Computed values

With RPBE//rev-vdW-DF2, we obtain for the reaction MoO2(acac)2* + H* → MoO2(acac)* + Hacac* on Mo(110) (Hacac: acetylacetone (enol), acac: acetylacetonate) (remark: the saddle is only one stage's, and another may be higher; DFT didn't follow the whole path) an activation barrier from the separately adsorbed reactants of 1.97 eV.